First-principles data

r2SCAN predicts that substitutional Ta on the Si site in MoSi2 [I4/mmm] (remark: not checked against measurements) has a formation energy relative to the most stable Ta site in the extreme Mo-rich limit, where a native defect has zero formation energy of 0.00 eV, a formation energy relative to the most stable Ta site in the extreme Si-rich limit, where a native defect has zero formation energy of 7.20 eV and a formation energy relative to the most stable Ta site, at the midpoint of the chemical potential range of 2.78 eV.
r2SCAN predicts that Ta on Sc's site in Al3Sc [Pm-3m] (remark: not checked against measurements) has a formation energy relative to the most stable Ta site in the extreme Al-rich limit, where a native defect has zero formation energy of 0.00 eV, a formation energy relative to the most stable Ta site in the extreme Sc-rich limit, where a native defect has zero formation energy of 0.72 eV and a formation energy relative to the most stable Ta site, at the midpoint of the chemical potential range of 0.00 eV.